Calculated properties

Ga1 In2 Sb3 in #156, -1% uniaxial strain parallel to [0001] by PBEsol -> N(E) within ~0.2 eV of EF 0.034 states/eV per atom, strain energy per atom 0.822 meV/atom, stress along the uniaxial loading direction (positive for tension) -0.752 GPa